Calculated properties

Crystal; Space group; Case; experiment; Theory; Remark; Result
Ga₃AlAs₄(010); Cm; slab thickness = 6.0 Å; -; HSE06@PBE; -; electron affinity 4.26 eV
Sb₂Te₃(010); Immm; slab thickness = 6.3 Å; -; PBEsol; doubtful; density of states within about 0.2 eV of the Fermi level 0.587 states/eV per atom
LuLaNa₂O₄; I-4m2; -; -; PBE; -; bulk modulus 94 GPa
Al₃Cu₂; P-3m1; neutral carbon in an interstitial position (Cᵢ), 30-site supercell, μ_Al at the Al-rich limit; -; AM05; doubtful: it includes the strain energy of another functional's geometry; defect formation energy 2.08 eV
BiSnSbTe₄; P2; -; -; PBE; -; energy of formation -0.12 eV per atom
BaSbBr; Fdd2; (010) surface, 7.7 Å film; -; PBEsol; -; electron affinity 2.99 eV
spinel In₂CdO₄; -; -; -; PBEsol; -; highest zone-centre vibration of the computed cell 584.0 cm⁻¹
GaP(0001); R-3m; slab thickness = 12.9 Å; GaP (F-43m): work function = 4.7 eV; PBE; -; work function 4.39 eV
Ge₅Si₇; P3m1; neutral germanium vacancy defect (v_Ge) (site 4 of 5), 36-site supercell, μ_Si at the Si-rich limit; -; r2SCAN; doubtful: it includes the strain energy of another functional's geometry; defect formation energy 3.82 eV
SnHfW₂S₈; C2/m; -; -; PBEsol; -; volume 20.8 Å³ per atom
ZnMgO₂(100); Cmmm; slab thickness = 15.7 Å; Mg0.5Zn0.5O (alloy): band gap = 4.5 eV (film, metastable solid solution); r2SCAN; -; computed band gap 0.00 eV
InScN₂; C2/m; -; -; PBE; doubtful; mean electron mass 0.79 electron masses